Calculated properties

formula, symmetry, method, remark, "energy of mixing ΔE_mix (reference states: Hg4CdSe4Te and Hg4MgSe4Te, both in space group Imm2) [meV atom⁻¹]"
monoclinic CdHg8MgSe8Te2, C2, DFT-HSE06, doubtful: it includes the strain energy of another functional's geometry, 0.021